Crystal, System, Functional, Remark, "Coverage-induced shift of the transition-state energy from its clean-surface value, both relative to the gas phase [eV]"
decomposition of RhCl(CO)₂* to Rh(CO)₂* + Cl* on Al/Rh-terminated RhAl(110) preloaded with 5.9 Cl/nm², supercell area of 1.01 nm², r²SCAN+rVV10//rev-vdW-DF2, the same calculation in rev-vdW-DF2 missed its lab check on clean surfaces' barriers; the saddle has no imaginary mode on a rigid slab; the clean surface's value is doubtful, 1.36
reaction AlH3(N(CH3)3)* → AlH2(N(CH3)3)* + H* on Al-terminated RuAl(100) precovered with 3.1 (Cp) per nm², supercell area of 1.61 nm², rev-vdW-DF2, this method missed its lab check on clean surfaces' barriers; the clean surface's cell may differ in width, 1.21
reaction Ru(acac)2(CO)2* → Ru(acac)2(CO)* + CO* on Ru(0001) precovered with 5.7 CO per nm², "1.59 nm² cell, acac: acetylacetonate", RPBE//rev-vdW-DF2, it binds differently on the clean surface, 1.82
dissociation of adsorbed SiH₄ into adsorbed SiH₃ and H on I-precovered Mo(321) (6.3 I atoms per nm²), supercell area of 1.11 nm², rev-vdW-DF2, this method missed its lab check on clean surfaces' barriers; the clean surface's value is doubtful, 1.14
Rh(hfac)(CO)₂* → Rh(hfac)(CO)* + CO* step on a rhodium(111) surface precovered with 10.2 silicon atoms per nm², "1.57 nm² cell, hfac: hexafluoroacetylacetonate", r²SCAN+rVV10//rev-vdW-DF2, "the same calculation in rev-vdW-DF2 missed its lab check on clean surfaces' barriers; the barrier may be too high, as the path starts above the reactants' lowest state; the slab's lower magnetic state isn't used; it binds differently on the clean surface", 1.41
reaction Sc(MeCp)3* → Sc(cyclo[C(CH2)CHCHCHCH])(MeCp)2* + H* on Al/Sc-terminated Al3Sc(111) precovered with 6.9 H per nm², supercell area of 2.03 nm², r²SCAN+rVV10//rev-vdW-DF2, "the same calculation in rev-vdW-DF2 missed its lab check on clean surfaces' barriers; the barrier may be too high, as the path starts above the reactants' lowest state; the search may have missed a lower arrangement of the layer", 0.62
formation of Ni(CH₂CHCH)* and H* from Ni(CH₂CHCH₂)* on the Al/Ni-terminated NiAl(110) slab with Al(CH₃) preadsorbed at a surface density of 6.4 nm⁻², supercell area of 0.94 nm², r²SCAN+rVV10//rev-vdW-DF2, "the same calculation in rev-vdW-DF2 missed its lab check on clean surfaces' barriers; the layer rearranges into a higher form than its reference, and a lower one may exist; it binds differently on the clean surface", 0.16
"WOF* → WF* + O* on F-precovered, Si-terminated tetragonal WSi₂(112) (9.6 F/nm²)", supercell area of 1.24 nm², optB88-vdW//rev-vdW-DF2, "the same calculation in rev-vdW-DF2 missed its lab check on clean surfaces' barriers; the barrier may be too high, as the path starts above the reactants' lowest state; the surface itself rearranges; may include a further rebuilding of the surface", 0.82
"H transfer from adsorbed CH₃CH₂I to the surface, leaving adsorbed CH₂CH₂I, on Ir(111) already bearing 1.9 MeCp ligands per square nanometer", supercell area of 1.61 nm², rev-vdW-DF2, this method missed its lab check on clean surfaces' barriers; the clean surface's cell may differ in width; further bonds break past the saddle, 0.39
reaction Cu(P(CH3)3)(acac)* → Cu(acac)* + P(CH3)3* on Al-terminated θ-CuAl2(001) precovered with 16.4 H per nm², "1.83 nm² cell, acac: acetylacetonate", RPBE//rev-vdW-DF2, "the saddle has no imaginary mode on a rigid slab; the surface itself rearranges; the layer rearranges into a higher form than its reference, and a lower one may exist; may include a further rebuilding of the surface; the clean surface's value is doubtful", 2.78
reaction Ni(iPr-amd)2* → Ni(CH3CH(CH3)NC(CH2)NCH(CH3)CH3)(iPr-amd)* + H* on Ni/Si-terminated NiSi(111) precovered with 3.9 CH3 per nm², "1.54 nm² cell, iPr-amd: N,N'-diisopropylacetamidinate", r²SCAN+rVV10//rev-vdW-DF2, "the same calculation in rev-vdW-DF2 missed its lab check on clean surfaces' barriers; the surface itself rearranges; the layer rearranges into a higher form than its reference, and a lower one may exist; the clean surface was searched harder than the layer; it binds differently on the clean surface", 2.78
reaction HF* → F* + H* on Si-terminated MnP-type RhSi(011) (axes b < a < c) precovered with 10.1 F per nm², supercell area of 1.58 nm², optB88-vdW//rev-vdW-DF2, "the same calculation in rev-vdW-DF2 missed its lab check on clean surfaces' barriers; the layer has a lower arrangement that the search missed; the surface itself rearranges; counts from the reactant's rearranged layer; the top may be too high, as its layer is in a higher form than the reactant's; may include a further rebuilding of the surface", 0.24
"Langmuir–Hinshelwood step MoF₅* + Si* → MoF₄* + SiF* on Si-precovered (16.9 Si per nm²), Si-terminated tetragonal MoSi₂(112)", supercell area of 1.24 nm², RPBE//rev-vdW-DF2, the layer has a lower arrangement that the search missed; the surface itself rearranges; the layer rearranges into a lower form than its reference; the clean surface was searched harder than the layer, 0.88
reaction Ti(CH3)2Cp2* → Ti(CH3)Cp2* + CH3* on Si-terminated C54-TiSi2(111) precovered with 13.2 H per nm², supercell area of 1.82 nm², RPBE//rev-vdW-DF2, "the layer has a lower arrangement that the search missed; the surface itself rearranges; counts from the reactant's rearranged layer; the top may be too high, as its layer is in a higher form than the reactant's; the search may have missed a lower arrangement of the layer; may include a further rebuilding of the surface; only an estimate, as no saddle converged", 0.67
H₂* → 2 H* on Si-terminated TaSi₂(10-12) at 11.8 Si nm⁻² precoverage, supercell area of 1.53 nm², RPBE//rev-vdW-DF2, the clean surface's value is doubtful; it binds differently on the clean surface, 0.03
*AlH(CH₃)₂ decomposition to *AlH(CH₃) + *CH₃ over the Al-terminated (110) facet of Al₃Ta already covered by 7.2 Br adatoms per nm², supercell area of 1.4 nm², optB88-vdW//rev-vdW-DF2, "the same calculation in rev-vdW-DF2 missed its lab check on clean surfaces' barriers; the layer has a lower arrangement that the search missed; the surface itself rearranges; counts from the reactant's rearranged layer; the top may be too high, as its layer is in a higher form than the reactant's; may include a further rebuilding of the surface; it binds differently on the clean surface", 0.68
the reaction Co(CO)3(NO)* → Co(CO)2(NO)* + CO* on Si-terminated CoSi2(111) precovered with 2.7 N(CH3)2 per nm², 1.12 nm² cell, r²SCAN+rVV10//rev-vdW-DF2, the same calculation in rev-vdW-DF2 missed its lab check on clean surfaces' barriers; DFT didn't follow the whole path; the clean surface's value is doubtful; it binds differently on the clean surface, -0.42
splitting of surface-bound MoF₆ into adsorbed MoF₅ and one fluorine adatom on the silicon-terminated (110) face of Mo₃Si precovered with 14.8 hydrogen atoms per square nanometer, supercell area of 1.35 nm², r²SCAN+rVV10//rev-vdW-DF2, the same calculation in rev-vdW-DF2 missed its lab check on clean surfaces' barriers; it binds differently on the clean surface, -0.55
dissociation of adsorbed SiH₃Cl into adsorbed SiH₂Cl and adsorbed H on the Si-terminated (011) surface of PtSi (b < a < c setting) precovered with 5.1 F per nm², supercell area of 1.58 nm², r²SCAN+rVV10//rev-vdW-DF2, the same calculation in rev-vdW-DF2 missed its lab check on clean surfaces' barriers; it binds differently on the clean surface; the top lies below the separated reactants or products, 0.09
reaction AlI3* → AlI2* + I* on Al-terminated γ-TiAl(110) precovered with 8.8 Cl per nm², supercell area of 1.37 nm², RPBE//rev-vdW-DF2, "the layer has a lower arrangement that the search missed; the surface itself rearranges; the layer rearranges into a higher form than its reference, and a lower one may exist; the search may have missed a lower arrangement of the layer; may include a further rebuilding of the surface; the layer is metastable; the clean surface's value is doubtful; it binds differently on the clean surface", 1.65
reaction SiH2Cl2* → SiH2Cl* + Cl* on Si-terminated IrSi(011) (axes b < a < c) precovered with 8.9 Cl per nm², supercell area of 1.57 nm², rev-vdW-DF2, "this method missed its lab check on clean surfaces' barriers; the layer rearranges into a higher form than its reference, and a lower one may exist; the clean surface's value is doubtful", 0.85
"elementary step SiH₃N(CH₃)₂* → SiH₂N(CH₃)₂* + H* on RuSi(110) (CsCl structure, Ru/Si termination) precovered with 14.4 Si nm⁻²", supercell area of 0.97 nm², optB88-vdW//rev-vdW-DF2, the same calculation in rev-vdW-DF2 missed its lab check on clean surfaces' barriers; the surface itself rearranges; it binds differently on the clean surface, 1.96
SiH₂I₂* → SiH₂I* + I* over Si-terminated NbSi₂(10-12) in the presence of 3.9 N(CH₃)₂ per nm², supercell area of 1.53 nm², rev-vdW-DF2, "this method missed its lab check on clean surfaces' barriers; the layer rearranges into a higher form than its reference, and a lower one may exist; only an estimate, as no saddle converged; it binds differently on the clean surface", 1.90